Computed values

crystal & symmetry & case & theory & remark & formation energy from the elements [eV/atom] & measured \\
\hline
HfO2 & Pca21 & - & LDA & doubtful: it includes the strain energy of another functional's geometry & -4.0 & HfO2 (phase not stated): formation enthalpy = -1145.5 kJ/mol \\
Y-Cu-Ag-Mg compound Y3CuAg2Mg3 & No. 38 & - & PBEsol & - & -0.1 & - \\
HgHF & No. 216 & - & PBE & - & -0.3 & - \\
Sr-Be-Ti-Pb compound SrBeTiPb2 & No. 129 & - & PET-OMat-S (machine-learned potential) & - & 0.0 & - \\
ordered PtS0.75Se1.25 & No. 156 & P3m1 chemical order, 25% hetero-pairs & r2SCAN+D3(BJ) & - & -0.5 & - \\
Hf5NbCN5 & No. 156 & - & r2SCAN & doubtful: it includes the strain energy of another functional's geometry & -1.7 & - \\
CoSb6Te2 & No. 189 & - & PBE & - & 0.2 & - \\
TiGe & P63/mmc & started as P63/mmc & r2SCAN & - & -0.2 & - \\
Ta2PdS6 (tantalum palladium sulfide) & No. 12 & - & PBE+D3(BJ) & - & -1.0 & - \\
IrCoAl2 & P4/mmm & - & SevenNet-0 (machine-learned potential) & - & -0.8 & - \\
HfTaN2 (hafnium tantalum nitride) & No. 187 & - & PBE & - & -1.4 & - \\
TaSi5C6 & No. 156 & - & MACE-MPA-0 (machine-learned potential) & - & -0.2 & - \\
Mg4PbP2Bi2 & No. 123 & - & r2SCAN & - & -0.3 & - \\
HfSi3C2Ge2 & No. 156 & - & LDA & doubtful: it includes the strain energy of another functional's geometry & 0.1 & - \\
HfZrO4 & P21 & - & PBE & doubtful: it includes the strain energy of another functional's geometry & -3.4 & - \\
ordered W0.75Mo0.25Ge0.25Si1.75 & No. 38 & - & r2SCAN & - & -0.3 & - \\